Calculated properties

compound  system  method  remark  Hill bulk modulus, BH [GPa]  polycrystalline shear modulus in the Hill approximation [GPa]
P21/c monoclinic phase of Hf0.5Zr0.5O2 with Yb dopants at 18.8% of cation sites and charge-neutralizing O vacancies at 4.69% of sites  stress-free, one quasi-random Hf13Zr13Yb6O61 cell  r2SCAN+rVV10  not checked against measurements; the monoclinic phase is strongly distorted  185  82
Pca21-phase Hf0.5Zr0.5O2 with aluminum on 6.25% of its cation sites, 1.56% of its O sites vacant to compensate and a further 3.12% vacant without compensation  stress-free, one quasi-random Hf15Zr15Al2O61 cell  LDA  not checked against measurements; uncertain, as one strain is very soft  220  101
orthorhombic Pca2_1 Hf0.5Zr0.5O2 doped with Si on 3.12% of the cation sites, with uncompensated vacancies on 1.56% of the O sites  stress-free, one quasi-random Zr16Hf15SiO63 cell  HSE06  not checked against measurements  196  105
Sn-alloyed polar Pca2₁ Hf0.5Zr0.5O2 with Sn on 18.8% of cation sites  stress-free, one quasi-random Hf13Zr13Sn6O64 cell  r2SCAN+rVV10  not checked against measurements; uncertain, as one strain is very soft  150  100
polar orthorhombic Hf0.5Zr0.5O2 (space group 29) with cation-site Mn at 9.38% and compensating O vacancies on 4.69% of the O sublattice  stress-free, one quasi-random Zr15Hf14Mn3O61 cell  r2SCAN+rVV10  not checked against measurements  198  86
polar orthorhombic Hf0.5Zr0.5O2 (space group 29) with cation-site Ni at 9.38% and compensating O vacancies on 4.69% of the O sublattice  stress-free, one quasi-random Zr15Hf14Ni3O61 cell  HSE06  not checked against measurements  189  84
Pca2_1 ZrO2:(Y,Ce) with 12.5% Y and 6.25% Ce on the cation sublattice and 3.12% charge-compensating V_O on the O sublattice  stress-free, one quasi-random Zr26Y4Ce2O62 cell  HSE06  not checked against measurements; the polar phase is strongly distorted  190  86
Ti-alloyed polar Pca2₁ ZrO2 with Ti on 18.8% of cation sites  stress-free, one quasi-random Zr26Ti6O64 cell  r2SCAN+rVV10  not checked against measurements; uncertain, as one strain is very soft  105  85
Sn-alloyed polar Pca2₁ Hf0.5Zr0.5O2 with Sn on 12.5% of cation sites  stress-free, one quasi-random Hf14Zr14Sn4O64 cell  LDA  not checked against measurements  210  110
monoclinic P21/c ZrO2 doped with 6.25% Ti on the cation sites  stress-free, one quasi-random Zr30Ti2O64 cell  r2SCAN+rVV10  not checked against measurements  166  90
Pca2₁ Hf0.75Zr0.25O2 with an uncompensated oxygen-vacancy concentration of 1.56% of the O sublattice  stress-free, one quasi-random Hf24Zr8O63 cell  HSE06  not checked against measurements  215  115
Ba-doped, O-deficient tetragonal Hf0.75Zr0.25O2 (P42/nmc) with Ba on 3.12% of cation sites and compensating vacancies on 1.56% of O sites  stress-free, one quasi-random Hf23Zr8BaO63 cell  r2SCAN+rVV10  not checked against measurements; the tetragonal cell is distorted, and is tetragonal only on average  222  60
monoclinic (P21/c) HfO2 with In on 12.5% of the cation sites and Nb on 12.5% of the cation sites  stress-free, one quasi-random Hf24In4Nb4O64 cell  r2SCAN+rVV10  not checked against measurements  171  93
polar orthorhombic (Pca21) HfO2 with Ce on 12.5% of the cation sites, with the dopants clustered on neighbouring sites  stress-free, Hf28Ce4O64 cell  HSE06  not checked against measurements  212  107
HfO2:(Al,Ta) in the polar Pca2₁ phase, on 3.12% and 3.12% of cation sites respectively  stress-free, one quasi-random Hf30AlTaO64 cell  HSE06  not checked against measurements  208  113
HfO2:(In,Ta) in the polar Pca2₁ phase, on 3.12% and 3.12% of cation sites respectively  stress-free, one quasi-random Hf30InTaO64 cell  PBEsol  not checked against measurements  217  111
Pca21-phase Hf0.5Zr0.5O2 with scandium on 6.25% of its cation sites, 1.56% of its O sites vacant to compensate and a further 1.56% vacant without compensation  stress-free, one quasi-random Hf15Zr15Sc2O62 cell  r2SCAN+rVV10  not checked against measurements  212  106
polar orthorhombic ZrO2 (space group 29) with cation-site Zn at 9.38% and compensating O vacancies on 4.69% of the O sublattice  stress-free, one quasi-random Zr29Zn3O61 cell  PBEsol  not checked against measurements  192  80
polar orthorhombic (Pca21) HfO2 with Ca on 6.25% of the cation sites and Mo on 6.25% of the cation sites  stress-free, one quasi-random Hf28Ca2Mo2O64 cell  LDA  not checked against measurements  218  109
polar orthorhombic (Pca21) Hf0.75Zr0.25O2 with Ga on 6.25% of the cation sites and compensating vacancies on 1.56% of the O sites  stress-free, one quasi-random Hf23Zr7Ga2O63 cell  LDA  not checked against measurements  223  101
polar Pca2₁ ZrO2 with cation-site Sc and anion-site F fractions of 12.5% and 6.25% respectively  stress-free, one quasi-random Zr28Sc4O60F4 cell  HSE06  not checked against measurements  198  103
polar Pca2₁ ZrO2 with cation-site Nb and anion-site N fractions of 3.12% and 1.56% respectively  stress-free, one quasi-random Zr31NbO63N cell  r2SCAN+rVV10  not checked against measurements  210  109
Pca2_1 Hf0.5Zr0.5O2:(Y,Ge) with 6.25% Y and 3.12% Ge on the cation sublattice and 1.56% charge-compensating V_O on the O sublattice  stress-free, one quasi-random Zr15Hf14Y2GeO63 cell  PBEsol  not checked against measurements  191  88
polar Pca2₁ HfO2 with cation-site Ta and anion-site N fractions of 12.5% and 6.25% respectively  stress-free, one quasi-random Hf28Ta4O60N4 cell  r2SCAN  not checked against measurements  224  119
tetragonal (P42/nmc) Hf0.5Zr0.5O2 with Se on 3.12% of the anion sites  stress-free, one quasi-random Hf16Zr16O62Se2 cell  r2SCAN+rVV10  not checked against measurements; the tetragonal cell is distorted, and is tetragonal only on average  193  64
C-alloyed polar Pca2₁ HfO2 with C on 6.25% of cation sites  stress-free, one quasi-random Hf30C2O64 cell  r2SCAN  not checked against measurements  202  101
polar orthorhombic (Pca21) ZrO2 with Sc on 6.25% of the cation sites and Nb on 6.25% of the cation sites  stress-free, one quasi-random Zr28Sc2Nb2O64 cell  r2SCAN+rVV10  not checked against measurements  205  108
polar Pca2₁ Hf0.5Zr0.5O2 with cation-site V and anion-site N fractions of 12.5% and 6.25% respectively  stress-free, one quasi-random Hf14Zr14V4O60N4 cell  LDA  not checked against measurements; uncertain, as one strain is very soft  187  88
P21/c monoclinic phase of Hf0.5Zr0.5O2 with Bi dopants at 12.5% of cation sites and charge-neutralizing O vacancies at 3.12% of sites  stress-free, one quasi-random Hf14Zr14Bi4O62 cell  r2SCAN+rVV10  not checked against measurements  175  79
HfO2:(Lu,Nb) in the polar Pca2₁ phase, on 12.5% and 12.5% of cation sites respectively  stress-free, one quasi-random Hf24Lu4Nb4O64 cell  LDA  not checked against measurements  225  113
polar orthorhombic Hf0.5Zr0.5O2 (space group 29) with cation-site La at 18.8% and compensating O vacancies on 4.69% of the O sublattice  stress-free, one quasi-random Hf13Zr13La6O61 cell  r2SCAN  not checked against measurements; the polar phase is strongly distorted  181  79
C-alloyed polar Pca2₁ ZrO2 with C on 6.25% of cation sites  stress-free, one quasi-random Zr30C2O64 cell  LDA  not checked against measurements  210  95